formula; symmetry; case; method; mean Li–O distance (defect Li to 2 O neighbours) [Å]; total spin magnetic moment [μB]
wurtzite zinc monoxide; P63mc; Ag atom occupying a Zn lattice site next to a Li interstitial defect, Cs-symmetric defect, net charge +1; DFT (r2SCAN); 1.838; 1